Calculated properties

| Formula | Case | Theory | Remark | Result |
|---|---|---|---|---|
| aqueous cleavage of the Si-Si bond of Si(SiH3)(PH2)(OH)-SiH3 (a cluster model of silicon with phosphorus) by HF | 3 extra explicit H2O, [etchant] = 1 M, associative alternative to the lowest pathway found | LC-ωPBE-D3(BJ)/SMD//B3LYP-D4 | this method missed its lab check | ΔG‡(25 °C, largest rise from reactants or any earlier minimum) 113.8 kJ/mol |
| the aqueous cleavage of the Si-O bond of SiF2-O in the ring SiF2O(SiH2O)2 (a cluster model of strained SiO2) by HF | 3 further explicit waters, etchant at 1 mol/L, associative path | ωB97M-V/SMD//B3LYP-D4 | this method missed its lab check | ΔG‡(25 °C, largest rise from reactants or any earlier minimum) 40.8 kJ/mol; log10 of the Eyring rate constant per bond (s⁻¹) at 25 °C and 1 M etchant 5.6; log_10 of the second-order transition-state theory rate constant per bond in M⁻¹ s⁻¹ (25 °C, dilute limit) 5.6 |
| aqueous reaction of HF<sub>2</sub>⁻ and NH<sub>4</sub>⁺ with Si(OH)<sub>3</sub>-NH<sub>2</sub> (a model cluster for Si3N4) that breaks the Si–N bond | reactants plus 3 explicit H2O, preformed etchant complex conc. 1 M, associative mechanism | r2SCAN-D4/SMD//B3LYP-D4 | this method missed its lab check; ωB97M-V's Si-N barriers are far below those from measured etch rates | ΔG‡(25 °C, largest rise from reactants or any earlier minimum) 20.1 kJ/mol; lg(k/s⁻¹) per bond from Eyring theory at 25 °C and c(preassociated etchant) = 1 mol/L 9.3 |
| aqueous-phase reaction of H2O with Si(OH)F<sub>2</sub>-SiH<sub>3</sub> (Si cluster model) that breaks the Si-Si bond | microsolvated by 3 additional waters, in pure water, associative channel, not the lowest located | LC-ωPBE-D3(BJ)/SMD//B3LYP-D4 | this method missed its lab check | ΔG‡(25 °C, largest rise from reactants or any earlier minimum) 108.4 kJ/mol |
| H<sub>3</sub>PO<sub>4</sub>-mediated Si–N bond cleavage in the Si(NH<sub>2</sub>)(OH)<sub>2</sub>-NH<sub>2</sub> cluster model of SiN_x in water | associative attack at 1 molar etchant, with 3 more water molecules included explicitly | ωB97M-V/C-PCM//B3LYP-D4 | this method missed its lab check; ωB97M-V's Si-N barriers are far below those from measured etch rates | ΔG‡(25 °C, largest rise from reactants or any earlier minimum) 30.1 kJ/mol; log10 of the Eyring rate constant per bond (s⁻¹) at 25 °C and 1 M etchant 7.5 |
| Si–O bond cleavage in Si(OH)<sub>3</sub>-OSi(OH)<sub>3</sub> (a cluster model of SiO<sub>2</sub>) by F⁻ in aqueous solution | associative attack at 1 molar etchant, with 3 more water molecules included explicitly | ωB97M-V/C-PCM//B3LYP-D4 | this method missed its lab check | ΔG‡(25 °C, largest rise from reactants or any earlier minimum) 54.6 kJ/mol; log10 of the Eyring rate constant per bond (s⁻¹) at 25 °C and 1 M etchant 3.2 |
| NH<sub>3</sub> attack on a Ge(OH)<sub>3</sub>-OGe(OH)<sub>3</sub> cluster representing GeO<sub>2</sub> with Ge–O bond rupture in aqueous medium | associative attack at 1 molar etchant, with 3 more water molecules included explicitly | ωB97M-V/C-PCM//B3LYP-D4 | this method missed its lab check | ΔG‡(25 °C, largest rise from reactants or any earlier minimum) 57.4 kJ/mol; log10 of the Eyring rate constant per bond (s⁻¹) at 25 °C and 1 M etchant 2.7 |
| aqueous SiF<sub>3</sub>-OSi(OH)F<sub>2</sub> + HF + H<sub>3</sub>O⁺ reaction (Si–O cleavage, SiO<sub>2</sub> cluster model) | reactants plus 3 explicit H2O, preformed etchant complex conc. 1 M, associative mechanism | PBE0-D3(BJ)/SMD//B3LYP-D4 | this method missed its lab check | ΔG‡(25 °C, largest rise from reactants or any earlier minimum) 43.0 kJ/mol; lg(k/s⁻¹) per bond from Eyring theory at 25 °C and c(preassociated etchant) = 1 mol/L 5.3 |
| breaking of the Si–H bond in SiHF<sub>2</sub>-H by aqueous OH⁻ | 3 extra explicit H2O, [etchant] = 1 M, associative alternative to the lowest pathway found | ωB97M-V/C-PCM//B3LYP-D4 | this method missed its lab check; rough, as a constrained structure stands in for a saddle | ΔG‡(25 °C, largest rise from reactants or any earlier minimum) 88.3 kJ/mol |
| Ge–H bond oxidation in GeH<sub>3</sub>-H by aqueous peracetic acid (PAA) | single-step oxidation in 1 M etchant, 3 extra water molecules treated explicitly | PBE0-D3(BJ)/SMD//B3LYP-D4 | this method missed its lab check; B3LYP-D4 and ωB97M-V disagree, so the saddle may be misplaced; ωB97M-V's barriers for Ge and SiGe are far above those from measured etch rates | ΔG‡(25 °C, largest rise from reactants or any earlier minimum) 105.0 kJ/mol; log10 of the Eyring rate constant per bond (s⁻¹) at 25 °C and 1 M etchant -5.6 |
| aqueous-phase reaction Si(GeH<sub>3</sub>)<sub>2</sub>(OH)-SiH<sub>3</sub> + HF<sub>2</sub>⁻ (Si–Si cleavage, SiGe cluster model) | associative attack at 1 molar etchant, with 3 more water molecules included explicitly | ωB97M-V/C-PCM//B3LYP-D4 | this method missed its lab check | ΔG‡(25 °C, largest rise from reactants or any earlier minimum) 74.7 kJ/mol; log10 of the Eyring rate constant per bond (s⁻¹) at 25 °C and 1 M etchant -0.3 |
| the aqueous cleavage of the Ga-N bond of Ga(OH)2(H2O)-NHGa(OH)2(H2O) (a cluster model of GaN) by acetic acid | 3 further explicit waters, etchant at 1 mol/L, a path on which the metal first binds the new group | LC-ωPBE-D3(BJ)/SMD//B3LYP-D4 | this method missed its lab check; the metal has fewer neighbors than in many solids, so may react far more easily than its film; the metal may hold too few waters; ωB97M-V's barriers on metals are below measured ones; forms with a further bridge, which can be much lower, were left out | ΔG‡(25 °C, largest rise from reactants or any earlier minimum) 48.9 kJ/mol; log10 of the Eyring rate constant per bond (s⁻¹) at 25 °C and 1 M etchant 4.2 |
| aqueous cleavage of the Si-O bond of Si(CH2SiH3)(OH)2-OSiH3 (a cluster model of a low-k film or a silane's monolayer) by HF2⁻ | 3 extra explicit H2O, [etchant] = 1 M, associative alternative to the lowest pathway found | PBE0-D3(BJ)/SMD//B3LYP-D4 | this method missed its lab check | ΔG‡(25 °C, largest rise from reactants or any earlier minimum) 86.8 kJ/mol |
| NH<sub>3</sub> attack on a Si(OH)<sub>2</sub>F-OSiH<sub>3</sub> cluster representing SiO<sub>2</sub> with Si–O bond rupture in aqueous medium | 3 extra explicit H2O, [etchant] = 1 M, associative alternative to the lowest pathway found | ωB97M-V/C-PCM//B3LYP-D4 | this method missed its lab check | ΔG‡(25 °C, largest rise from reactants or any earlier minimum) 110.5 kJ/mol |
| H<sub>3</sub>PO<sub>4</sub> attack on a GaCl<sub>2</sub>(H<sub>2</sub>O)-PH<sub>2</sub> cluster representing GaP with Ga–P bond rupture in aqueous medium | 3 additional explicit water molecules, 1 M etchant, alternative to the lowest pathway found, incoming group binds to the metal first | PBE0-D3(BJ)/SMD//B3LYP-D4 | this method missed its lab check; the metal has fewer neighbors than in many solids, so may react far more easily than its film; the metal may hold too few waters; ωB97M-V's barriers on metals are below measured ones | ΔG‡(25 °C, largest rise from reactants or any earlier minimum) 36.2 kJ/mol |
| Si–N scission reaction between F⁻ and a water-solvated silicon nitride cluster (Si(OH)<sub>3</sub>-NHSiH<sub>3</sub>) | no further explicit waters, etchant at 1 mol/L, an alternative to the lowest path found, associative path | LC-ωPBE-D3(BJ)/SMD//B3LYP-D4 | this method missed its lab check; with so few waters the separated reactants lie too high, so the etchant seems too reactive; ωB97M-V's Si-N barriers are far below those from measured etch rates | ΔG‡(25 °C, largest rise from reactants or any earlier minimum) 100.8 kJ/mol |
| the aqueous cleavage of the Si-O bond of Si(OH)3-OGe(OH)3 (a cluster model of SiGe's oxide) by OH⁻ | 3 further explicit waters, etchant at 1 mol/L, associative path | ωB97M-V/C-PCM//B3LYP-D4 | this method missed its lab check | ΔG‡(25 °C, largest rise from reactants or any earlier minimum) 50.8 kJ/mol; log10 of the Eyring rate constant per bond (s⁻¹) at 25 °C and 1 M etchant 3.9 |
| Si nitride Si-N bond cleavage by OH⁻ (Si(OH)<sub>3</sub>-NHSiF<sub>3</sub> cluster, aqueous phase) | associative attack at 1 molar etchant, with 3 more water molecules included explicitly | ωB97M-V/SMD//B3LYP-D4 | this method missed its lab check; a lower path may exist; ωB97M-V's Si-N barriers are far below those from measured etch rates | ΔG‡(25 °C, largest rise from reactants or any earlier minimum) 78.3 kJ/mol; log10 of the Eyring rate constant per bond (s⁻¹) at 25 °C and 1 M etchant -0.9; log_10 of the second-order transition-state theory rate constant per bond in M⁻¹ s⁻¹ (25 °C, dilute limit) 3.0 |
| Si-O bond-breaking step for hydridosilsesquioxane (cluster model SiH<sub>2</sub>(OH)-OSiH<sub>3</sub>) reacting with F⁻ in water | associative attack at 1 molar etchant, with 3 more water molecules included explicitly | PBE0-D3(BJ)/SMD//B3LYP-D4 | this method missed its lab check; rough, as its top isn't a saddle | ΔG‡(25 °C, largest rise from reactants or any earlier minimum) 57.1 kJ/mol; log10 of the Eyring rate constant per bond (s⁻¹) at 25 °C and 1 M etchant 2.8 |
| aqueous SiCl<sub>2</sub>(OH)-Cl + H2O reaction (Si–Cl cleavage assisted by HF) | 3 extra explicit H2O, [etchant] = 1 M, associative alternative to the lowest pathway found | DLPNO-CCSD(T)/CBS//B3LYP-D4 plus ωB97M-V/SMD solvation | this method missed its lab check | ΔG‡(25 °C, largest rise from reactants or any earlier minimum) 59.6 kJ/mol |
| aqueous cleavage of the Hf-O bond of Hf(OH)3-OY(OH)2(H2O) (a cluster model of doped or mixed HfO2) by F⁻ | explicit solvation by 3 further H2O, 1 mol dm⁻³ etchant, mechanism in which the metal first coordinates the new ligand | ωB97M-V/C-PCM//B3LYP-D4 | this method missed its lab check; the metal has fewer neighbors than in many solids, so may react far more easily than its film; the metal may hold too few waters; ωB97M-V's barriers on metals are below measured ones; forms with a further bridge, which can be much lower, were left out | ΔG‡(25 °C, largest rise from reactants or any earlier minimum) 65.6 kJ/mol; log10 of the Eyring rate constant per bond (s⁻¹) at 25 °C and 1 M etchant 1.3 |
| reaction in which aqueous H<sub>2</sub>O<sub>2</sub> oxidizes the germanium–germanium bond of the GeH(GeH<sub>3</sub>)(SiH<sub>3</sub>)-GeH<sub>3</sub> cluster model for SiGe | single-step oxidation in 1 M etchant, 3 extra water molecules treated explicitly | ωB97M-V/SMD//B3LYP-D4 | this method missed its lab check; B3LYP-D4 and ωB97M-V disagree, so the saddle may be misplaced; probably too high, as this functional overestimates saddles with a long O-O bond; ωB97M-V's barriers for Ge and SiGe are far above those from measured etch rates | ΔG‡(25 °C, largest rise from reactants or any earlier minimum) 183.0 kJ/mol; log10 of the Eyring rate constant per bond (s⁻¹) at 25 °C and 1 M etchant -19.3; log_10 of the second-order transition-state theory rate constant per bond in M⁻¹ s⁻¹ (25 °C, dilute limit) -19.3 |
| breaking of the Si-O bond in a cluster model of SiO<sub>2</sub>, Si(OSiH<sub>3</sub>)<sub>2</sub>F-OSiH<sub>3</sub>, on reaction with H<sub>2</sub>PO<sub>4</sub>⁻ in the aqueous phase | associative attack at 1 molar etchant, with 3 more water molecules included explicitly | r2SCAN-D4/SMD//B3LYP-D4 | this method missed its lab check | ΔG‡(25 °C, largest rise from reactants or any earlier minimum) 36.2 kJ/mol; log10 of the Eyring rate constant per bond (s⁻¹) at 25 °C and 1 M etchant 6.5 |
| Si–O scission in Si(OH)<sub>3</sub>-OH by HF(aq) | 1 further explicit water, etchant at 1 mol/L, associative path | r2SCAN-D4/SMD//B3LYP-D4 | this method missed its lab check | ΔG‡(25 °C, largest rise from reactants or any earlier minimum) 70.6 kJ/mol; log10 of the Eyring rate constant per bond (s⁻¹) at 25 °C and 1 M etchant 0.4 |
| aqueous-phase Si–N bond scission by F⁻/NH<sub>4</sub>⁺ in the SiN_x model cluster Si(NH<sub>2</sub>)<sub>3</sub>-NH<sub>2</sub> | reactants plus 3 explicit H2O, preformed etchant complex conc. 1 M, associative mechanism | ωB97M-V/SMD//B3LYP-D4 | this method missed its lab check; ωB97M-V's Si-N barriers are far below those from measured etch rates | ΔG‡(25 °C, largest rise from reactants or any earlier minimum) 38.3 kJ/mol; lg(k/s⁻¹) per bond from Eyring theory at 25 °C and c(preassociated etchant) = 1 mol/L 6.1 |
| breaking of the Si–H bond in Si(OH)<sub>2</sub>F-H by aqueous HF<sub>2</sub>⁻ | associative attack at 1 molar etchant, with 3 more water molecules included explicitly | DLPNO-CCSD(T)/CBS//B3LYP-D4 plus ωB97M-V/SMD solvation | this method missed its lab check | ΔG‡(25 °C, largest rise from reactants or any earlier minimum) 59.2 kJ/mol; log10 of the Eyring rate constant per bond (s⁻¹) at 25 °C and 1 M etchant 2.4 |
| Sn-O bond scission by aqueous OH⁻ in Sn(OH)<sub>3</sub>-OSi(OH)<sub>3</sub> (a model cluster for Sn silicate) | microsolvated by 3 additional H2O, c(etchant) = 1 mol/L, bond hydrolysis | ωB97M-V/C-PCM//B3LYP-D4 | this method missed its lab check; rough, as its top isn't a saddle; the metal has fewer neighbors than in many solids, so may react far more easily than its film; the metal may hold too few waters; ωB97M-V's barriers on metals are below measured ones; forms with a further bridge, which can be much lower, were left out | ΔG‡(25 °C, largest rise from reactants or any earlier minimum) 37.4 kJ/mol; log10 of the Eyring rate constant per bond (s⁻¹) at 25 °C and 1 M etchant 6.2 |
| aqueous cleavage of the Al-O bond of Al(OH)2(H2O)-OSi(OH)3 (a cluster model of a silicate of Al) by NH2OH (by its O) | explicit solvation by 3 further H2O, 1 mol dm⁻³ etchant, mechanism in which the metal first coordinates the new ligand | r2SCAN-D4/SMD//B3LYP-D4 | this method missed its lab check; the metal has fewer neighbors than in many solids, so may react far more easily than its film; the metal may hold too few waters; ωB97M-V's barriers on metals are below measured ones; forms with a further bridge, which can be much lower, were left out | ΔG‡(25 °C, largest rise from reactants or any earlier minimum) 45.7 kJ/mol; log10 of the Eyring rate constant per bond (s⁻¹) at 25 °C and 1 M etchant 4.8 |
| HF attack on a Si(CH<sub>3</sub>)(OH)<sub>2</sub>-NHSiH<sub>3</sub> cluster representing SiCN with Si–N bond rupture in aqueous medium | associative attack at 1 molar etchant, with 3 more water molecules included explicitly | PBE0-D3(BJ)/SMD//B3LYP-D4 | this method missed its lab check; ωB97M-V's Si-N barriers are far below those from measured etch rates | ΔG‡(25 °C, largest rise from reactants or any earlier minimum) 52.7 kJ/mol; log10 of the Eyring rate constant per bond (s⁻¹) at 25 °C and 1 M etchant 3.6 |
| aqueous cleavage of the Si-O bond of Si(CH3)3-OSi(OH)3 (a cluster model of a silylated oxide or low-k film) by HF with HCl | 3 extra explicit H2O, [preassociated etchant] = 1 M, direct route, no adduct | LC-ωPBE-D3(BJ)/SMD//B3LYP-D4 | this method missed its lab check | ΔG‡(25 °C, largest rise from reactants or any earlier minimum) 95.3 kJ/mol; lg(k/s⁻¹) per bond from Eyring theory at 25 °C and c(preassociated etchant) = 1 mol/L -3.9 |
| Si–N scission reaction between F⁻ and a water-solvated silicon nitride cluster (Si(NH<sub>2</sub>)<sub>3</sub>-N(SiH<sub>3</sub>)<sub>2</sub>) | associative attack at 1 molar etchant, with 3 more water molecules included explicitly | PBE0-D3(BJ)/SMD//B3LYP-D4 | this method missed its lab check; ωB97M-V's Si-N barriers are far below those from measured etch rates | ΔG‡(25 °C, largest rise from reactants or any earlier minimum) 83.8 kJ/mol; log10 of the Eyring rate constant per bond (s⁻¹) at 25 °C and 1 M etchant -1.9 |
| the aqueous cleavage of the Si-H bond of Si(OSiH3)3-H (a cluster model of silicon's native oxide) by HF2⁻ | 3 further explicit waters, etchant at 1 mol/L, associative path | PBE0-D3(BJ)/SMD//B3LYP-D4 | this method missed its lab check | ΔG‡(25 °C, largest rise from reactants or any earlier minimum) 94.8 kJ/mol; log10 of the Eyring rate constant per bond (s⁻¹) at 25 °C and 1 M etchant -3.8 |